| Crystal | Case | Method | Remark | Result |
|---|---|---|---|---|
| clean W(100) | one impact of a neutral 15 eV He atom, incident along the normal, on a line that passes 1.81 Å from W at the top and 1.89 Å from W at the top, slab at 0 K, depths below the host's highest atom, negative above it | r²SCAN molecular dynamics | one trajectory, not a mean | increase in potential energy at t = 0.5 fs 0.06 eV; increase in potential energy at t = 2.9 fs 0.19 eV; increase in potential energy at t = 5.4 fs 0.51 eV; increase in potential energy at t = 7.8 fs 1.20 eV; increase in potential energy at t = 10.4 fs 2.75 eV; increase in potential energy at t = 13.2 fs 4.86 eV |
| clean Pt(111) | one impact of a neutral 6.8 eV Xe atom, incident at 30° from the normal, on a line that passes 1.73 Å from Pt at the top and 1.21 Å from Pt at the top, slab at 0 K, depths below the host's highest atom, negative above it | r²SCAN molecular dynamics | one trajectory, not a mean | increase in potential energy at t = 119.4 fs 3.68 eV; increase in potential energy at t = 161.4 fs 2.59 eV; increase in potential energy at t = 197.4 fs 2.34 eV; increase in potential energy at t = 233.4 fs 2.85 eV; increase in potential energy at t = 305.4 fs 2.24 eV; increase in potential energy at t = 341.4 fs 1.53 eV |
| initially clean Si(100)-p(2×2) buckled-dimer surface with F at a coverage of 13.5 × 10¹⁴ cm⁻² | one impact of a neutral 50 eV Ar atom, incident at 75° from the normal, on a line that passes 1.42 Å from F 0.9 Å above the top and 1.69 Å from F 0.3 Å above the top, slab at 0 K, depths below the host's highest atom, negative above it | r²SCAN molecular dynamics | one trajectory, not a mean | increase in potential energy at t = 149.1 fs 2.96 eV; increase in potential energy at t = 191.4 fs 2.33 eV |
| rearranged form of amorphous SiO2 with F | one impact of a neutral 25 eV Ar atom, incident along the normal, on a line that passes 0.81 Å from F at the top and 1.47 Å from Si 1.3 Å below the top, slab at 0 K, depths below the host's highest atom, negative above it | r²SCAN molecular dynamics | the total energy wasn't well conserved; one trajectory, not a mean; a learned potential made the glass | increase in potential energy at t = 1.2 fs 0.00 eV; increase in potential energy at t = 7.1 fs 0.13 eV; increase in potential energy at t = 13.1 fs 1.67 eV; increase in potential energy at t = 19.6 fs 7.44 eV; increase in potential energy at t = 21.1 fs 8.11 eV; increase in potential energy at t = 27.9 fs 5.06 eV |